Computed values

* SrZrCu10 in Pmmm, Pd substituting for Cu (site 2 of 5), 1 in 20: optB88-vdW electronic density of states near the Fermi level (within about 0.4 eV) 0.534 states/eV per atom